Calculated properties

r2SCAN+rVV10 run on bare (100)-oriented silicon surface with asymmetric dimers in a primitive (2×2) pattern, surface Si atom (bonded to 3 Si; level with the surface's top heavy atom; one of 4 alike) finished: shortest bond length Si-Si = 2.34 Å, longest bond length Si-Si = 2.38 Å
r2SCAN+rVV10 run on pristine C54 TiSi2(001), surface Si atom (bonded to 2 Si and 4 Ti, and to Ta of the adsorbate; 0.1 Å below the adsorbate-free surface's top heavy atom) beside reacted Ta(NMe2)5 (split into C8H24N4Ta (on Si and Ti) and C2H6N (on Ti)), adsorbed at an areal density of 0.64/nm² (remark: the thin slab distorts; the surface is metastable, as it has a lower form; other products may be lower) finished: shortest bond length Si-Si = 2.43 Å, longest bond length Si-Si = 2.60 Å, shortest bond length Si-Ti = 2.55 Å, longest bond length Si-Ti = 2.77 Å, bond length Si-Ta (to the adsorbate) = 2.62 Å